Simulation summary

Li2MgIn (#225); TASK (remark: not checked against measurements); ρλ at constant λ: 12.5 ×10⁻¹⁶ Ω m²
D022 VNi3 (I4/mmm), r2SCAN structure; HSE06 hybrid DFT; resistivity–mean free path product for transport along a, constant-λ approximation: 11.9 ×10⁻¹⁶ Ω m²; ρλ along the c axis at constant λ: 13.6 ×10⁻¹⁶ Ω m²; resistivity × mean free path (constant MFP, based on direction-averaged conductivity): 12.5 ×10⁻¹⁶ Ω m²
WNi4 (I4/m), r2SCAN structure; DFT (PBEsol); resistivity–mean free path product for transport along a, constant-λ approximation: 14.3 ×10⁻¹⁶ Ω m²; ρλ along the c axis at constant λ: 9.03 ×10⁻¹⁶ Ω m²; resistivity × mean free path (constant MFP, based on direction-averaged conductivity): 12.0 ×10⁻¹⁶ Ω m²
AlB2-type VB2 (#191); RPBE (remark: not checked against measurements); resistivity–mean free path product for transport along a, constant-λ approximation: 7.90 ×10⁻¹⁶ Ω m²; ρλ along the c axis at constant λ: 6.32 ×10⁻¹⁶ Ω m²; directionally averaged resistivity–mean free path product, constant-λ approximation: 7.29 ×10⁻¹⁶ Ω m²
TaPd (#129), r²SCAN geometry; LAK; resistivity–mean free path product for transport along a, constant-λ approximation: 10.4 ×10⁻¹⁶ Ω m²; ρλ along the c axis at constant λ: 24.7 ×10⁻¹⁶ Ω m²; resistivity × mean free path (constant MFP, based on direction-averaged conductivity): 12.9 ×10⁻¹⁶ Ω m²
hexagonal ReB2 (P63/mmc), r2SCAN structure; DFT (PBEsol); resistivity–mean free path product for transport along a, constant-λ approximation: 17.4 ×10⁻¹⁶ Ω m²; ρλ along the c axis at constant λ: 6.26 ×10⁻¹⁶ Ω m²; resistivity × mean free path (constant MFP, based on direction-averaged conductivity): 10.9 ×10⁻¹⁶ Ω m²
MnP-type MoAs (#62), relaxed using the r2SCAN functional, b the shortest axis and c the longest; r2SCAN meta-GGA; resistivity–mean free path product for transport along a, constant-λ approximation: 15.3 ×10⁻¹⁶ Ω m²; (ρ₀λ)_b, constant mean free path: 17.5 ×10⁻¹⁶ Ω m²; ρλ along the c axis at constant λ: 27.6 ×10⁻¹⁶ Ω m²; resistivity × mean free path (constant MFP, based on direction-averaged conductivity): 18.9 ×10⁻¹⁶ Ω m²
Y3PbC (#221), r²SCAN geometry; r²SCAN + SOC; ρλ at constant λ: 21.8 ×10⁻¹⁶ Ω m²
Lu2Ni12As7 (#174), r²SCAN geometry; HSE06 hybrid DFT; resistivity–mean free path product for transport along a, constant-λ approximation: 45.0 ×10⁻¹⁶ Ω m²; ρλ along the c axis at constant λ: 13.5 ×10⁻¹⁶ Ω m²; resistivity × mean free path (constant MFP, based on direction-averaged conductivity): 25.3 ×10⁻¹⁶ Ω m²
Hf2CoP (P21/m), r2SCAN structure, axes b < a < c; HSE06 hybrid DFT; resistivity × mean free path (constant MFP, based on direction-averaged conductivity): 15.9 ×10⁻¹⁶ Ω m²
RhZn13 (#12), r2SCAN-optimized geometry, lattice parameters a > b > c; DFT (PBEsol); resistivity × mean free path (constant MFP, based on direction-averaged conductivity): 15.1 ×10⁻¹⁶ Ω m²
Hf2Ga (#140), r²SCAN geometry; LAK; resistivity–mean free path product for transport along a, constant-λ approximation: 15.9 ×10⁻¹⁶ Ω m²; ρλ along the c axis at constant λ: 8.07 ×10⁻¹⁶ Ω m²; resistivity × mean free path (constant MFP, based on direction-averaged conductivity): 12.0 ×10⁻¹⁶ Ω m²